Crystal & Symmetry & Case & Theory & Mean-field T$_C$ from the disordered local moment (DLM) state [K] \\
\hline
TaCo$_2$Ir & No. 123 & transition: Curie & r2SCAN disordered spins, mean field & 173 \\
Mn6FeAlSi2 & I4/m & transition: Curie & r2SCAN disordered spins & 1203 \\
LiCu$_3$Fe$_4$O$_{12}$ & No. 204 & transition: Curie & r2SCAN disordered spins, mean field & 1470 \\
Heusler Co$_2$MnSb & No. 225 & transition: Curie & PBE disordered spins, mean field & 950 \\